DFT results

Crystal	Symmetry	System	Functional	Remark	σn (direct multiphonon, 300 K, q = 0) [cm²]
monoclinic hafnium oxide	P2₁/c	interstitial Co (Coᵢ), μ_tot(q = 0) = 1 μB, μ_tot(q = -1) = 0 μB	HISS + one-dimensional multiphonon theory with HSE06 coupling	a lower electronic state was found; such values missed their lab check badly, and real capture can be far faster	1e-16